DFT results

| formula | symmetry | system | method | remark | result |
|---|---|---|---|---|---|
| Co2PtNi3(010) slab | No. 38 | 3.9 Å film | HSEsol | - | theoretical band gap 0.00 eV |
| YAuSi | No. 186 | - | r²SCAN | - | theoretical band gap 0.00 eV |
| CaPdIn2 | - | film, in (001) orientation,, about 8 Å thick, with Sn for the outermost In | r²SCAN | - | work function 4.31 eV |
| Nb4ZnSnC2(11-20) slab | No. 187 | 4.8 Å film | GGA-PBEsol | - | surface energy 2.39 J/m2 |
| BaAlSiF(100) slab | No. 129 | 4.2 Å film | GGA-PBEsol | - | ionization energy 3.77 eV |
| In4Ga4As3Sb5 | No. 8 | substitutional Se impurity at the Sb site (site 1 of 4), 20% Se | HSE | - | theoretical gap between filled and empty levels 0.000 eV |
| Ta3Nb4Rh | - | film, in (110) orientation,, about 9 Å thick, with V for the outermost Nb | HISS | - | net magnetic moment 0.69 μB/atom |
| HfPt3Se5Te3 | P3m1 | As substituting for Te (site 2 of 3), 1 in 9 | HISS | - | density of states within about 0.4 eV of the Fermi level 0.099 states/eV per atom |
| Ga2GeS(110) slab | No. 122 | 4.0 Å film | PBEsol+D3 | - | ionization energy 5.10 eV |
| InGaAl4P6 | No. 156 | substitutional Zn impurity at the In site, 1 in 4 | GGA-PBEsol | doubtful: the moment doesn't fit the electron count, so bands are partly filled on this k-mesh | net spin moment of the cell 0.556 μB; largest spin moment on one atom 0.073 μB |
| Sn3Ge3Se4Te2 | No. 8 | - | AM05 | doubtful: it includes the strain energy of another functional's geometry | formation energy -0.30 eV/atom |
| La4Ga2Al(10-11) slab | No. 166 | 8.8 Å film | r2SCAN+D3(BJ) | - | surface energy 1.01 J/m2 |
| CoCl3 (cobalt(III) chloride) | No. 12 | nanosheet, 1 layer | HISS | - | theoretical band gap 4.13 eV |
| AgInPtO4 | No. 74 | substitutional Pb impurity at the In site, 1 in 4 | HSE | doubtful | net spin moment of the cell 1 μB |
| LiZrNiIn | F-43m | neutral Ni vacancy, 32-atom cell | GW (G₀W₀@PBEsol) | - | theoretical widest gap near the Fermi level 0.610 eV; theoretical gap between filled and empty levels 0.610 eV |
| Hf6GaBi2 | No. 189 | neutral interstitial O atom, 27-atom cell | vdW-DF3-opt2 | - | density of states within about 0.4 eV of the Fermi level 0.448 states/eV per atom |